Simulation summary

| Compound | Method | Result |
|---|---|---|
| AlAsP (P content 6.25%)/Al0.375Ga0.625As0.8125P0.1875 heterostructure on GaAs(001) | HSE06+SOC | conduction band offset (Al0.375Ga0.625As0.8125P0.1875 relative to AlAs0.9375P0.0625) 0.236 eV; valence band offset (AlAs0.9375P0.0625 relative to Al0.375Ga0.625As0.8125P0.1875) -0.339 eV; computed bandgap of AlAs0.9375P0.0625 1.987 eV; computed bandgap of Al0.375Ga0.625As0.8125P0.1875 1.884 eV |
| film of cubic PbSe(110) on orthorhombic MoO3(100) | r2SCAN+rVV10 with HSE06 band edges | valence band offset (PbSe relative to MoO3) 3.08 eV |